DFT results

- BaPbScNbO₆ (No. 146): DD-RSH-CAM computed band gap 4.8 eV
- MgPt₅P (magnesium platinum phosphide) (No. 123): hybrid DFT (HSE06) computed band gap 0.0 eV